HSE run on wurtzite GaN [P6_3mc, #186], Ga_{N} center, charge +2, spin 1, about C3v symmetry, nucleus: N with 4 Ga at 1.92 to 1.95 Å, 6.41 Å from the atom with the most spin, mean of 6 alike finished: principal component of A(¹⁴N) with the smallest absolute value = 0.61 MHz, ¹⁴N principal hyperfine coupling constant (middle by magnitude) = 0.61 MHz, A(¹⁴N) principal value (largest in magnitude) = 1.30 MHz, core-polarization correction to the ¹⁴N Fermi-contact hyperfine coupling = -0.21 MHz
HSE run on β-Si3N4 [P63/m], C on N's site next to interstitial O, charge +2, spin 1/2, on the N site with 3 Si at a mean 1.73 Å, about C1 symmetry, nucleus: N with 1 C at 1.46 Å and 3 Si at 1.92 to 1.94 Å, 1.46 Å from the atom with the most spin finished: principal component of A(¹⁴N) with the smallest absolute value = 1.59 MHz, ¹⁴N principal hyperfine coupling constant (middle by magnitude) = -4.77 MHz, A(¹⁴N) principal value (largest in magnitude) = -5.51 MHz, core-polarization correction to the ¹⁴N Fermi-contact hyperfine coupling = -0.68 MHz